Computed values

crystal  symmetry  system  functional  result
BiFe₂AlO₆  R3, #146  -4.5% biaxial strain in the (0001) plane  GGA-PBE  cell parameter a 5.018 Å; lattice constant c 14.99 Å; crystallographic density Dx 6.759 g cm⁻³; average nearest-neighbour interatomic distance 1.947 Å; d_min(Al–first shell) 1.917 Å; longest Al–neighbour distance in the first coordination sphere 1.917 Å
InSn  Cmme, #67  at 1 GPa  GGA-PBE  cell parameter a 4.565 Å; b lattice parameter 4.565 Å; lattice constant c 10.47 Å; crystallographic density Dx 7.109 g cm⁻³; average nearest-neighbour interatomic distance 3.228 Å; d_min(In–first shell) 3.228 Å